Ba-Pd-Pt-In compound Ba2PdPt3In4 (space group P-4m2, no. 115)
functional: r2SCAN
Drude plasma frequency: 4.17 eV
root mean square (RMS) electron velocity on the Fermi surface: 5.41 ×10⁵ m/s
resistivity–mean free path product (ρλ): 16.1 ×10⁻¹⁶ Ω m²
min. plasma freq.: 2.77 eV
maximum plasma frequency: 4.71 eV
product of resistivity and electron mean free path along the most favourable axis: 12.3 ×10⁻¹⁶ Ω m²

CaRhP (calcium rhodium phosphide) (space group I41md, no. 109)
functional: r2SCAN
Drude plasma frequency: 3.38 eV
root mean square (RMS) electron velocity on the Fermi surface: 4.02 ×10⁵ m/s
resistivity–mean free path product (ρλ): 21.2 ×10⁻¹⁶ Ω m²
min. plasma freq.: 3.31 eV
maximum plasma frequency: 3.41 eV
product of resistivity and electron mean free path along the most favourable axis: 18.1 ×10⁻¹⁶ Ω m²